Relaxed structures from a DFT study of S substituting for Ni at the (111) twin boundary in MnP-type NiSi

They can include metastable forms and reference structures, such as a clean host or a free molecule. Learned potentials proposed many of the starting structures, and made any amorphous part.

A slab (Ni119SSi120), relaxed in r2SCAN with the first 42 atoms held:
240
Lattice="10.3848 6.2326 0 -7.9396 6.2326 0 0 0 37.08" pbc="T T F"
Si -6.46 6.604 17.323
Si -0.352 6.603 17.323
Si 5.756 6.603 17.323
Ni -4.723 5.061 17.432
Ni 1.385 5.062 17.432
Ni 7.494 5.061 17.432
Si -2.501 4.282 17.643
Si 3.607 4.282 17.643
Si 1.776 10.515 17.643
Ni 2.162 2.571 17.686
Si -0.055 3.265 17.675
Ni 0.33 8.804 17.686
Ni 6.438 8.804 17.686
Si -1.886 9.498 17.675
Si 4.222 9.498 17.675
Si -4.05 7.264 17.844
Si 2.059 7.263 17.844
Si 8.167 7.263 17.844
Ni 0.085 1.333 18.978
Ni -0.811 5.036 18.977
Ni 5.298 5.035 18.977
Ni -1.746 7.565 18.978
Ni 4.362 7.565 18.978
Ni 3.466 11.268 18.977
Si -4.04 7.27 20.108
Si 2.068 7.269 20.108
Si 8.176 7.269 20.108
Ni 2.168 2.575 20.275
Si -0.048 3.268 20.272
Si -2.494 4.283 20.309
Si 3.614 4.283 20.309
Ni 0.337 8.808 20.275
Ni 6.445 8.808 20.275
Si -1.879 9.5 20.272
Si 4.229 9.5 20.272
Si 1.783 10.516 20.309
Ni -4.713 5.064 20.511
Ni 1.395 5.064 20.511
Ni 7.504 5.064 20.511
Si -6.449 6.605 20.629
Si -0.341 6.605 20.629
Si 5.767 6.605 20.629
Ni -1.009 0.979 6.476
Ni 3.316 7.266 6.564
Ni -2.841 7.395 6.55
Ni -1.706 4.918 6.854
Ni 2.58 11.159 6.872
Si 0.482 5.244 7.197
Si -5.624 5.272 7.203
Si 6.634 5.234 7.27
Si -1.802 2.81 7.447
Si 0.684 1.873 7.515
Si -1.087 8.181 7.534
Si 4.991 8.228 7.538
Si 2.484 9.057 7.505
Si 4.256 2.947 7.586
Ni 2.095 3.596 7.627
Ni -3.938 3.682 7.607
Ni 0.335 9.896 7.62
Ni 7.118 7.378 7.825
Ni 1.063 7.345 7.887
Ni -5.078 7.393 7.891
Si 2.815 5.698 7.977
Si -3.348 5.863 8.03
Si 8.893 5.85 8.101
Ni 5.021 6.196 8.682
Ni -7.143 6.203 8.842
Ni -1.042 6.226 8.798
Ni -0.164 3.688 8.908
Ni 5.981 3.724 8.94
Ni 4.151 9.962 8.942
Si -4.002 4.045 9.79
Si 2.089 4.014 9.791
Si 0.277 10.261 9.812
Ni -2.268 2.525 9.905
Ni 2.03 8.757 9.933
Ni 3.866 2.531 9.956
Si 0 1.755 10.123
Si -5.469 6.997 10.127
Si 0.635 6.977 10.114
Si 6.726 6.961 10.06
Si -1.811 7.988 10.116
Si 4.281 7.975 10.085
Ni -3.227 6.223 10.316
Ni 2.869 6.21 10.271
Ni 8.989 6.215 10.357
Si -1.513 4.668 10.473
Si 4.602 4.696 10.456
Si 2.762 10.89 10.503
Ni -5.39 4.996 11.276
Ni 0.716 4.982 11.281
Ni 6.829 4.994 11.289
Ni 1.693 2.502 11.54
Ni -0.133 8.728 11.54
Ni 5.966 8.722 11.503
Si -2.165 2.802 12.197
Si 3.955 2.825 12.224
Si 2.123 9.046 12.22
Ni -2.274 7.526 12.442
Ni 3.836 7.518 12.425
Ni -0.44 1.29 12.452
Si -3.675 5.758 12.604
Si 2.436 5.756 12.585
Si 8.541 5.759 12.624
Si -6.132 6.746 12.675
Si -0.028 6.736 12.666
Si 6.085 6.75 12.659
Ni -1.433 4.976 12.783
Ni 4.682 4.991 12.78
Ni 2.852 11.214 12.801
Si 0.276 3.449 13.029
Si -1.549 9.687 13.031
Si 4.566 9.679 13.012
Ni -3.559 3.755 13.731
Ni 2.547 3.763 13.737
Ni 0.718 9.989 13.743
Ni -4.407 7.506 13.994
Ni 1.698 7.502 13.985
Ni 7.804 7.508 13.991
Si -0.322 1.558 14.737
Si -2.152 7.79 14.733
Si 3.952 7.788 14.723
Ni -6.543 6.264 14.982
Ni -0.436 6.262 14.978
Ni 5.671 6.267 14.976
Si -1.846 4.517 15.082
Si 4.266 4.52 15.08
Si 2.432 10.752 15.09
Si -4.309 5.499 15.169
Si 1.8 5.504 15.17
Si 7.906 5.506 15.175
Ni 0.404 3.723 15.31
Ni -1.424 9.953 15.314
Ni 4.679 9.952 15.3
Si 2.116 2.202 15.48
Si 0.287 8.429 15.48
Si 6.392 8.435 15.479
Ni -1.718 2.548 16.221
Ni -3.549 8.781 16.218
Ni 2.561 8.778 16.218
Ni -2.575 6.266 16.493
Ni 3.536 6.267 16.494
Ni 9.645 6.268 16.499
Ni -2.558 6.271 21.449
Ni 3.544 6.269 21.457
Ni 9.656 6.271 21.453
Ni -1.707 2.552 21.735
Ni -3.54 8.783 21.733
Ni 2.569 8.783 21.736
Si 2.13 2.204 22.481
Si 0.3 8.43 22.478
Si 6.401 8.432 22.472
Ni 0.42 3.724 22.639
Ni -1.414 9.952 22.628
Ni 4.693 9.955 22.632
Si -4.3 5.509 22.77
Si 1.812 5.505 22.784
Si 7.916 5.504 22.77
Si -1.831 4.526 22.867
Si 4.272 4.521 22.869
Si 2.444 10.758 22.873
Ni -6.535 6.268 22.984
Ni -0.422 6.266 22.981
Ni 5.683 6.264 22.97
Si -0.309 1.564 23.217
Si -2.143 7.792 23.212
Si 3.964 7.792 23.22
Ni -4.399 7.505 23.967
Ni 1.715 7.5 23.971
Ni 7.816 7.507 23.953
Ni -3.552 3.768 24.201
Ni 2.556 3.766 24.223
Ni 0.722 9.994 24.208
Si 0.302 3.458 24.932
Si -1.542 9.689 24.915
Si 4.565 9.7 24.914
Ni -1.413 4.996 25.168
Ni 4.685 4.985 25.162
Ni 2.852 11.225 25.185
Si -3.659 5.757 25.348
Si 8.539 5.759 25.338
Si -6.116 6.745 25.298
Si -0.001 6.743 25.296
Si 6.086 6.747 25.269
Si 2.461 5.756 25.402
Ni -0.429 1.292 25.502
Ni -2.258 7.523 25.497
Ni 3.841 7.53 25.518
Si -2.135 2.831 25.705
Si 3.962 2.814 25.739
Si 2.121 9.053 25.721
Ni 1.71 2.499 26.437
Ni -0.136 8.741 26.422
Ni 5.992 8.751 26.395
Ni -5.367 4.978 26.669
Ni 0.746 4.982 26.689
Ni 6.824 4.993 26.669
Si -1.508 4.703 27.482
Si 4.538 4.68 27.463
Si 2.783 10.901 27.489
Ni -3.229 6.225 27.63
Ni 9.014 6.204 27.598
Si 0.04 1.721 27.823
Ni 2.843 6.213 27.796
Si 0.59 6.985 27.846
Si 6.777 6.999 27.793
Si -1.82 7.979 27.815
Si 4.312 7.991 27.798
Si -5.474 6.957 27.873
Ni -2.22 2.511 27.968
Ni 3.846 2.526 28.024
Ni 2.039 8.734 27.99
Si -3.954 4.047 28.17
Si 2.109 4.017 28.218
Si 0.315 10.287 28.165
Ni 5.99 3.734 28.908
Ni -0.144 3.7 28.97
Ni 4.161 9.941 29.011
Ni 5.099 6.2 29.08
Ni -7.18 6.189 29.237
Ni -1.108 6.25 29.256
Si -3.231 5.841 30.009
Si 8.984 5.904 29.982
Ni 7.125 7.362 30.045
Ni -5.071 7.366 30.103
Ni 1.054 7.407 30.086
Si -1.812 2.779 30.346
Ni -3.94 3.607 30.343
Si 3.088 6.36 30.258
Si 4.925 8.146 30.34
Si 2.45 9.159 30.324
Ni 0.316 9.879 30.346
Si 0.521 1.877 30.431
Si 4.343 2.818 30.381
Ni 1.993 3.523 30.404
Si 0.629 5.285 30.41
Si -1.246 8.249 30.408
Si 6.672 5.234 30.548
Si -5.513 5.237 30.638
S 3.5 4.575 31.627
